{"compound": "Sn8AuNi", "space_group": "C222, no. 21", "system": "uniaxial strain ε = +4.5% along [001]", "method": "vdW-DF2", "density of states within about 0.2 eV of the Fermi level [states/eV per atom]": 0.431}
{"compound": "AlPtRhFe", "space_group": "Pmmm, no. 47", "system": "at 3 GPa", "method": "optB88-vdW", "density of states within about 0.2 eV of the Fermi level [states/eV per atom]": 0.796, "mean Fermi velocity [10⁵ m/s]": 2.833, "spin polarisation near the Fermi level [%]": -73.32, "largest spin moment on one atom [μB]": 2.997}
{"compound": "MoVN2", "space_group": "P-6m2, no. 187", "system": "-1.5% equibiaxial strain in (0001)", "method": "DFT-PBE", "density of states within about 0.2 eV of the Fermi level [states/eV per atom]": 0.486}
{"compound": "InGa3N2As2", "space_group": "Pm", "system": "+2.25% biaxial strain in the (001) plane", "method": "MS2", "density of states within about 0.2 eV of the Fermi level [states/eV per atom]": 0.091}
{"compound": "Ni5PdFeMn", "space_group": "Amm2, no. 38", "system": "uniaxial strain ε = -2.4% along [010]", "method": "DFT-PBE", "density of states within about 0.2 eV of the Fermi level [states/eV per atom]": 0.713, "spin polarisation near the Fermi level [%]": -45.35, "largest spin moment on one atom [μB]": 3.438, "energy relative to the unstrained cell [meV/atom]": 3.090, "uniaxial stress, positive in tension [GPa]": -3.387}
{"compound": "Bi5GaIn4", "space_group": "I-4m2, no. 119", "method": "r²SCAN+rVV10", "remark": "doubtful", "density of states within about 0.2 eV of the Fermi level [states/eV per atom]": 0.090}
{"compound": "TaSi2CGe2", "space_group": "Cm, no. 8", "method": "DFT-PBE", "remark": "doubtful", "density of states within about 0.2 eV of the Fermi level [states/eV per atom]": 0.446}
{"compound": "VNb2Ta2N5", "space_group": "Imm2, no. 44", "method": "DFT (LDA)", "density of states within about 0.2 eV of the Fermi level [states/eV per atom]": 0.434}
{"compound": "RuCoPtSi6", "space_group": "Imm2", "system": "-1% biaxial strain in the (100) plane", "method": "WC", "density of states within about 0.2 eV of the Fermi level [states/eV per atom]": 0.348}
{"compound": "MnHfBa2O6", "space_group": "P4/mmm, no. 123", "method": "DFT (LDA)", "remark": "not the ground state; doubtful", "density of states within about 0.2 eV of the Fermi level [states/eV per atom]": 0.265, "spin polarisation near the Fermi level [%]": 97.46}
{"compound": "TiN", "space_group": "Fm-3m, no. 225", "system": "cell parameters taken from HfN", "method": "DFT-PBE", "density of states within about 0.2 eV of the Fermi level [states/eV per atom]": 0.574, "mean Fermi velocity [10⁵ m/s]": 5.540, "shear modulus (Hill average) [GPa]": 95.95, "Young's modulus (Hill average) [GPa]": 221.3, "elastic constant C11 [GPa]": 188.7, "elastic constant C12 [GPa]": 65.24, "expt.": "unstrained TiN (NaCl type, Fm-3m): Young's modulus 390 GPa; unstrained TiN (cubic, Fm-3m): shear modulus 192 GPa"}
{"compound": "W2Ag", "space_group": "Fmmm", "system": "+1.5% uniaxial strain along [100], other dimensions held", "method": "DFT-PBE", "density of states within about 0.2 eV of the Fermi level [states/eV per atom]": 0.731, "mean Fermi velocity [10⁵ m/s]": 5.012, "energy relative to the unstrained cell [meV/atom]": 3.037, "uniaxial stress, positive in tension [GPa]": 4.841}
{"compound": "V2Ti3N5", "space_group": "R-3m, no. 166", "method": "WC", "remark": "doubtful", "density of states within about 0.2 eV of the Fermi level [states/eV per atom]": 0.514}
{"compound": "Ni2Pt2GeSi3", "space_group": "Pm, no. 6", "system": "-1% equibiaxial strain in (010)", "method": "DFT-PBE", "density of states within about 0.2 eV of the Fermi level [states/eV per atom]": 0.331, "energy relative to the unstrained cell [meV/atom]": 1.765, "mean in-plane stress, positive in tension [GPa]": -2.008}
{"compound": "CuGd2O4", "space_group": "I4/mmm, no. 139", "system": "uniaxial strain ε = -1.5% along [001]", "method": "DFT-PBE", "remark": "doubtful", "density of states within about 0.2 eV of the Fermi level [states/eV per atom]": 0.113, "spin polarisation near the Fermi level [%]": 8.69}
{"compound": "MoRuN2", "space_group": "R-3m, no. 166", "method": "PBE+SOC", "density of states within about 0.2 eV of the Fermi level [states/eV per atom]": 0.719, "mean Fermi velocity [10⁵ m/s]": 4.374}
{"compound": "RuPbO3", "space_group": "Pm-3m, no. 221", "method": "PW91", "density of states within about 0.2 eV of the Fermi level [states/eV per atom]": 0.536, "spin polarisation near the Fermi level [%]": -8.30, "largest spin moment on one atom [μB]": 0.928}
{"compound": "WTaTe4", "space_group": "P-6m2, no. 187", "method": "LDA (VWN)", "density of states within about 0.2 eV of the Fermi level [states/eV per atom]": 0.542}
{"compound": "Cd2SSe", "space_group": "R-3m, no. 166", "system": "cell parameters taken from Hg2SSe", "method": "DFT-PBE", "remark": "doubtful", "density of states within about 0.2 eV of the Fermi level [states/eV per atom]": 0.114}
{"compound": "Ag2Se", "space_group": "Cmce, no. 64", "method": "TPSS", "density of states within about 0.2 eV of the Fermi level [states/eV per atom]": 0.063}
{"compound": "B2 WMo", "space_group": "Pm-3m", "method": "DFT (LDA)", "density of states within about 0.2 eV of the Fermi level [states/eV per atom]": 0.533, "energy relative to the Cmmm structure [meV/atom]": -8.02}
{"compound": "Ta2SrBaO6", "space_group": "P4/mmm, no. 123", "method": "DFT-PBE", "density of states within about 0.2 eV of the Fermi level [states/eV per atom]": 0.249}
{"compound": "Si3C", "space_group": "R3m, no. 160", "system": "uniaxial [1-100] strain of -4.5%, laterally clamped", "method": "GFN1-xTB (tight binding)", "density of states within about 0.2 eV of the Fermi level [states/eV per atom]": 0.157, "mean Fermi velocity [10⁵ m/s]": 4.119, "energy relative to the unstrained cell [meV/atom]": 20.86, "uniaxial stress, positive in tension [GPa]": -9.188}
{"compound": "CoIrRu", "space_group": "Imm2, no. 44", "method": "optB88-vdW", "density of states within about 0.2 eV of the Fermi level [states/eV per atom]": 1.167, "mean Fermi velocity [10⁵ m/s]": 3.693, "spin polarisation near the Fermi level [%]": -14.21, "largest spin moment on one atom [μB]": 0.679}